According to ωB97X-D3(BJ), the product complex of the gas-phase ligand exchange Ga(CH3)2F + Al(CH3)3 → Ga(CH3)3 + Al(CH3)2F (singlet) has a scissile Ga–F bond distance of 2.02 angstrom, a MBO(Ga–F) for the bond broken during the reaction of 0.36, a scissile Al–C bond distance of 2.18 angstrom, a MBO(Al–C) for the bond broken during the reaction of 0.54, a Ga-C internuclear distance for the bond formed in going from reactants to products of 2.14 angstrom and a Mayer bond order (MBO) of the Ga–C bond created during the reaction of 0.61.